- ordered Sn₀.₂₅Si₀.₇₅O₂ in C2, in the unit cell of GeSi₃O₈: GGA-PBEsol mean electron effective mass 0.70 electron masses